Simulation summary

Q: What does optPBE-vdW give for CuAu-ordered GaAlN₂?
A: The mixing energy relative to GaN and AlN in the F4̄3m structure is 1.488 meV per atom.